Calculations on FeCuBaF<sub>7</sub> in C2 with r2SCAN+U yield a m<sub>h</sub>* (∥ b) of 7.1 m0 and a m<sub>h</sub>* along c of 14 m0. With r2SCAN, we obtain for NbLiK<sub>2</sub>O<sub>4</sub> in P2<sub>1</sub>/c a m<sub>h</sub>* (∥ b) of 21 m0, a hole effective mass m<sub>h</sub>* at 12° from [100] of 22 m0 and an effective mass of holes at 12° to the ab-plane normal of 39 m0.